First-principles data

rutile GeO$_2$, Rh substituting for Ge (Rh$_{Ge}$), charge 0, spin 1/2, about D2h symmetry, nucleus: Rh with 6 O at 1.93 to 1.95 Å, part of the defect and with the most spin; HSE (remark: transition-metal guests' couplings missed their lab check; the orbital term is left out, and may be large); isotropic ¹⁰³Rh hyperfine coupling a 40.8 MHz; axial ¹⁰³Rh hyperfine coupling b (A∥ = a + 2b) 23.5 MHz